compound  symmetry  case  method  E$_{form}$ [eV atom⁻¹]  expt.
Mn$_{3}$Co  P4/mmm  -  r²SCAN  -0.10  -
HfZr$_{8}$Os$_{3}$B$_{12}$  Pmmm  -  r²SCAN  -0.93  -
CaCuZnMnSe4  Cm  -  r²SCAN  -1.06  -
ScNiAs  Pnma  -  r²SCAN+rVV10  -1.11  -
CaLaO$_{2}$  P4/nmm  -  r²SCAN  -3.10  -
AgZn2F6  P42/mnm  -  r²SCAN  -2.13  -
MgSi$_{2}$Se$_{5}$  Cmcm  -  r²SCAN+rVV10  -0.72  -
IrO(NO$_{3}$)$_{2}$  P1  -  r²SCAN+rVV10  -0.35  -
SnNb$_{2}$O$_{5}$  P$\bar{1}$  -  r²SCAN+rVV10  -2.50  -
Ca3Ag4Si3  Cmcm  -  r²SCAN  -0.37  -
RuPoBr6  Cm  no spin  r²SCAN+rVV10  -0.39  -
Ca$_{2}$SBr$_{2}$  R$\bar{3}$m  -  r²SCAN+rVV10  -2.36  -
NiAlO$_{2}$  P2$_{1}$/m  -  r²SCAN+U  -2.21  -
NiCo$_{3}$F$_{12}$  C2/c  -  r²SCAN+U  -2.05  -
Ni$_{3}$GeS$_{5}$  P$\bar{1}$  -  r²SCAN+rVV10  -0.46  -
PdAl$_{2}$O$_{4}$  P2$_{1}$/c  -  r²SCAN+rVV10  -2.52  -
YAl$_{3}$S$_{6}$  Ibam  -  r²SCAN  -1.55  -
MnNi$_{2}$  I4/mmm  -  r²SCAN  -0.12  -
Tl$_{5}$Te$_{2}$I  I4/mcm  -  r²SCAN+rVV10  -0.46  formation enthalpy -301.1 kJ/mol (298 K, EMF)
Hf6AlP2  I222  -  r²SCAN+rVV10  -0.88  -
Ba$_{7}$Gd$_{3}$Y$_{3}$PtTe$_{12}$  R3  -  r²SCAN  -1.79  -
TiMoBe$_{4}$  P6$_{3}$/mmc  -  r²SCAN  -0.26  -
NiGaSbS$_{4}$  Pm  -  r²SCAN+rVV10  -0.54  -
HfGeF$_{8}$  P2$_{1}$/c  -  r²SCAN+rVV10  -3.26  -